non-crystalline In–Ga–Zn oxide with [In]:[Ga]:[Zn] = 2:1:1, O atom (neighbours Ga at 1.88 Å (which has 2 O), Zn at 2.04 Å (4 O), Zn at 2.19 Å (5 O), In at 2.29 Å (6 O); 3.13 Å from the defect) at an O vacancy holding one H (charge 0; as H on metal; the missing O was bonded to 1 In, 1 Ga and 1 Zn; nearest metals Zn at 2.0 Å, Ga at 2.2 Å, In at 2.2 Å, Ga at 3.0 Å and Zn at 3.5 Å); r2SCAN (remark: a learned potential made the glass; the structure isn't a minimum in HSE06; it may ionize in a larger cell; this form is never the stable one in HSE06); s-channel spin population in the atom's projector augmented-wave sphere 0.008 electrons; on-site p spin magnetisation within the PAW radius 0.093 electrons
HfSi [Pnma], interstitial N; r2SCAN; point-defect relaxation volume from a 192-site supercell calculation 7.4 Å3; distance from the point-defect atom to the closest silicon atom 2.04 Å; Bader charge of the N defect atom -1.84 e
gas-phase dissociation BH3(NMe3) → BH2(NMe3) + H; PBE0-D3(BJ)//ωB97X-D3(BJ) (remark: not checked against measurements); bond cleavage energy at 0 K 4.15 eV
the aqueous cleavage of the Si-O bond of Si(OH)F2-OSiH3 (a cluster model of SiO2) by water (helped by HF), 3 further explicit waters, etchant at 1 mol/L, associative path; ωB97M-V/C-PCM//B3LYP-D4 (remark: this method missed its lab check; the change with temperature is unreliable); log10 of the Eyring rate constant per bond (s⁻¹) at 80 °C and 1 M etchant 1.8
alpha-quartz SiO$_{2}$ [No. 154], $\mathrm{Fe_{i}}$, spin magnetic moments of 3 and 4 μB in charge states +1 and 0, respectively, metastable in charge state +1; DD-r2SCAN (remark: the carrier changes its orbital on the way; one vibration describes it poorly; from an extrapolated curve; such barriers missed their lab check, and real ones can be far lower); Marcus barrier height for electron trapping at the defect with charge +1 0.02 eV; Marcus barrier for hole capture in charge state 0 1.61 eV
amorphous In-Ga-Zn oxide (In:Ga:Zn = 10:1:1), In atom (neighbours O at 2.13, 2.19, 2.20, 2.24 and 2.26 Å; H at 1.89 Å; nearest metal Ga at 3.23 Å; 1.89 Å from the defect) at an O vacancy holding two H (charge +2; as one H on metal and a hydroxyl; the missing O was bonded to 2 In, 1 Ga and 1 Zn; nearest metals In at 2.1 Å, Zn at 2.2 Å, In at 2.2 Å, Ga at 2.4 Å and Ga at 3.7 Å); r2SCAN (remark: such values missed their lab check, which had only other elements; a learned potential made the glass); ¹¹⁵In NMR quadrupolar coupling parameter C_Q 130 MHz; quadrupolar asymmetry parameter η$_{Q}$ 0.55
CH$_{2}$N_ad → HCN_ad + H_ad on PtSi (011) (Si-terminated, axes b < a < c); r2SCAN+rVV10//rev-vdW-DF2 (remark: not checked against measurements); reaction energy at infinite separation of the adsorbed species 0.00 eV
β-Si$_{3}$N$_{4}$, $\mathrm{Si_{N}}$, lowest-energy configuration for each charge state; HSE06 (remark: the supercell may bias an open shell's anisotropy; not checked against measurements); ΔE$_{f}$ (q = +2, E$_{F}$ = E$_{VBM}$) at a hydrostatic volume change ΔV/V$_{0}$ = -1.5% 354 meV; ΔE$_{f}$ (q = +2, E$_{F}$ = E$_{VBM}$) at a hydrostatic volume change ΔV/V$_{0}$ = +1.5% -352 meV; ΔE$_{form}$ (-2% biaxial strain, (001) plane, q = +2, E$_{F}$ at VBM) 1213 meV; ΔE$_{form}$ (+2% biaxial strain, (001) plane, q = +2, E$_{F}$ at VBM) -1296 meV; change in defect formation energy at -1% strain under uniaxial stress along [100] for charge state +2, most favorable orientation, Fermi level at the VBM 132 meV; change in defect formation energy at +1% strain under uniaxial stress along [100] for charge state +2, most favorable orientation, Fermi level at the VBM -232 meV
amorphous In-Ga-Zn oxide (In:Ga:Zn = 3:1:2), O atom (bonded to 3 In and 1 Zn; 3.90 Å from the defect) at an O vacancy holding two H (charge 0; as two H on metals; the missing O was bonded to 2 In and 1 Ga; nearest metals Ga at 1.8 Å, In at 2.1 Å, In at 2.4 Å, Ga at 3.4 Å and Zn at 3.5 Å); LAK on r2SCAN geometries (remark: such values missed their lab check; a learned potential made the glass; the sign means little, as η is near 1); electric quadrupole coupling constant C_Q of the O-17 nucleus 2.72 MHz
loss of one F atom from adsorbed SiF$_{2}$I to the surface, forming SiFI* and F*, on Si-terminated NiSi$_{2}$(111); optB88-vdW//rev-vdW-DF2 (remark: not checked against measurements); reaction energy at infinite separation of the adsorbed species 0.16 eV
MgCp2 adsorbed on AlN(0001), with NH2 on three in four of the top Al atoms and NH3 on the rest, molecularly adsorbed at 1.00 per nm²; r2SCAN+rVV10 (remark: the slab has an unscreened polarization field); adsorbate charge state from Bader charge analysis (net charge, electron gain negative) -0.01 e; E$_{vac}$(after adsorption) − E$_{vac}$(before adsorption) 0.29 eV
monoclinic ZrO$_{2}$ [No. 14], $\mathrm{Al_{Zr}}$, net spin moment: 1 μB for charge 0, 0 μB for charge -1; HSE06 (remark: the same atoms are lower as another defect); ε(0/-1) − E$_{v}$ 0.95 eV; E$_{c}$ − ε(0/-1) 4.34 eV
amorphous InGaZnO$_{4}$ cooled from the melt at 270 K/ps, O atom (bonded to 1 In, 1 Ga and 2 Zn; 2.50 Å from the defect) at interstitial H (charge -1; as H on metal; nearest metals In at 1.8 Å, Zn at 2.1 Å, In at 2.8 Å, Ga at 3.1 Å and Zn at 3.3 Å); r2SCAN (remark: such values missed their lab check; a learned potential made the glass; usually not the lowest form at this charge; includes a lasting rearrangement of the glass); electric quadrupole coupling constant C_Q of the O-17 nucleus -3.66 MHz; quadrupolar asymmetry parameter η$_{Q}$ 0.55
O_i at the asymmetric 104° (2 -3 5)/(-1 0 -1) GB in NiSi (MnP type), rank 3 among 156 sites, lowest MLIP energy first, solute density 0.79 nm⁻²; PBEsol + Landauer transport (remark: the same calculation in r2SCAN missed its lab check on pure metals' clean boundaries; the solute changed the boundary's structure; may depend on the cell's size; may not be converged); Δγ$_{GB}$ (specific resistance change from the clean GB) -0.191 fΩ m²; resistance-area product 1.66 fΩ m²; mean reflection coefficient for electrons arriving from the (2 -3 5) grain 48.2 %; mean reflection coefficient for electrons arriving from the (-1 0 -1) grain 52.1 %; Landauer conductance per unit area 0.3025 ×10¹⁵ S/m²
a-In-Ga-O (cation ratio In:Ga = 1:2), Ga atom (neighbours O at 1.85, 1.87 and 1.90 Å; nearest metal Ga at 2.90 Å; 1.52 Å from the defect) with the most spin in its sphere at an O vacancy (charge +1; the missing O was bonded to 1 In and 2 Ga; nearest metals Ga at 1.5 Å, Ga at 1.9 Å, In at 2.4 Å, Ga at 3.5 Å and Ga at 3.5 Å); HSE06 on r2SCAN geometries (remark: a learned potential made the glass; this form is never the stable one in HSE06); s-channel spin population in the atom's projector augmented-wave sphere 0.073 electrons; on-site p spin magnetisation within the PAW radius 0.085 electrons; n$_{d}$↑ − n$_{d}$↓ in the atom's PAW sphere 0.013 electrons
H-passivated 4H-SiC(0001) surface with bilayer steps, reaction SiH2Cl2(g) + H* → SiH2Cl* + HCl(g) (exchange with a surface group; the two bonds swap partners) at a surface C atom at a step's edge, surface supercell of 2.62 nm²; transition-state theory on r2SCAN+rVV10 (remark: not checked against measurements); log10(rate/s⁻¹) per free site from the gas at 1 Torr, 1100 °C -8.0; log10(rate/s⁻¹) per free site from the gas at 1 Torr, 1350 °C -6.1; log10(rate/s⁻¹) per free site from the gas at 1 Torr, 1600 °C -4.7